First-principles data

Calculations on Ba3 P4 Sb2 in Cc, no. 9 with r²SCAN yield an energy of formation of -0.9 eV/atom.
Calculations on HfNb2O5 in P-1 with r²SCAN yield a volume of 14 Å³/atom.
With r²SCAN, we obtain for BaHfSnTe5 in C2/m an energy of formation of -0.9 eV/atom.
With r²SCAN, we obtain for the (021) surface of Mn2CrTe3 in Ibam a surface energy of 0.3 J/m2.
Calculations on Ge1 O1 S4 V3 in P3, no. 143 with r2SCAN+rVV10 yield a volume of 17 Å³/atom.
With r2SCAN+rVV10, we obtain for Ge1 Si2 Te5 in P21/c, no. 14 a density of 4.83 g/cm³, an energy above competing phases of 19 meV/atom and a cohesive energy of 3.34 eV/atom.
Calculations on Nb2 Se5 Ta1 in Cmcm, no. 63 with r2SCAN+rVV10 yield a density of 7.67 g/cm³, an energy above competing phases of 57 meV/atom, a cohesive energy of 5.38 eV/atom and a states at Fermi level of 0.19 per eV per atom.
Calculations on Ca2TiReO6 in P21/c with r²SCAN yield an energy of formation of -2.9 eV/atom.